When W on Nb's site in Ba2GaNbO6 (Fm-3m) is calculated with r2SCAN with HSE06 band edges, the (+1/0) level relative to the valence band maximum is 3.98 eV, the (+1/0) level's depth below the conduction band minimum is 0.83 eV, the (0/-1) level relative to the valence band maximum is 4.33 eV, the (0/-1) level's depth below the conduction band minimum is 0.48 eV, the (-1/-2) level relative to the valence band maximum is 4.57 eV and the (-1/-2) level's depth below the conduction band minimum is 0.24 eV.
We ran HSE06 on a hydrogen interstitial defect (H_i) in chalcopyrite BeSnAs2 and found that its (+1/-1) level relative to the valence band maximum is 0.86 eV and its (+1/-1) level's depth below the conduction band minimum is 0.47 eV.
We ran r2SCAN+rVV10 with HSE06 band edges on a native germanium interstitial (Ge_i) in monoclinic PdGeS3 (No. 12) (remark: further charges may be stable) and found that its (+2/+1) level relative to the valence band maximum is 0.64 eV, its (+2/+1) level's depth below the conduction band minimum is 1.58 eV, its (+1/0) level relative to the valence band maximum is 1.07 eV and its (+1/0) level's depth below the conduction band minimum is 1.16 eV.
We ran r2SCAN with HSE06 band edges on a native gallium interstitial (Ga_i) in tetragonal ZnGa2S4 (zinc gallium sulfide) (No. 111) (remark: further charges may be stable) and found that its (+3/+1) level relative to the valence band maximum is 2.19 eV and its (+3/+1) level's depth below the conduction band minimum is 0.98 eV.
When the hydrogen vacancy (V_H) in triclinic C16H17N3O4 (No. 2) (Wyck. 2i, x/a = 0.19, y/b = 0.44, z/c = 0.7) is calculated with HSE06, the (+1/0) level relative to the valence band maximum is 0.84 eV and the (+1/0) level's depth below the conduction band minimum is 1.76 eV.
When a native oxygen interstitial (O_i) in orthorhombic Ba4Ti3O10 (barium titanium oxide) (No. 42) is calculated with r2SCAN with HSE06 band edges, the (+2/0) level relative to the valence band maximum is 0.35 eV.
When a beryllium substitutional on aluminum (Be_Al) in θ-Al2O3 (Wyck. 4i, x/a = 0.09, y/b = 0, z/c = 0.3) is calculated with HSE06 (remark: further charges may be stable), the (+1/0) level relative to the valence band maximum is 0.29 eV and the (+1/0) level's depth below the conduction band minimum is 6.29 eV.
When a gold interstitial defect (Au_i) in non-crystalline Hf16.67O66.67Si16.67 (mean across sites) is calculated with HSE06 (remark: this method failed its lab check; a learned potential made the glass), the (+1/-1) level relative to the valence band maximum is 3.33 eV and the (+1/-1) level's depth below the conduction band minimum is 2.61 eV.
When the selenium vacancy (V_Se) in orthorhombic PbSe (lead selenide) (No. 63) is calculated with HSE06 (remark: further charges may be stable), the (+2/0) level relative to the valence band maximum is 0.93 eV and the (+2/0) level's depth below the conduction band minimum is 0.40 eV.
When interstitial O in beta-MgMoO4 (C2/m) is calculated with r2SCAN with HSE06 band edges (remark: further charges may be stable), the (+2/+1) level relative to the valence band maximum is 0.32 eV.
When a zirconium substitutional on gallium (Zr_Ga) in cubic GaAs is calculated with HSE06, the (+1/0) level relative to the valence band maximum is 1.05 eV and the (+1/0) level's depth below the conduction band minimum is 0.30 eV.
We ran PBE0 on a calcium substitutional on lanthanum neighboring a silicon substitutional on aluminum (Ca_La–Si_Al) in rhombohedral LaAlO3 (No. 167) and found that its (+1/0) level relative to the valence band maximum is 0.51 eV.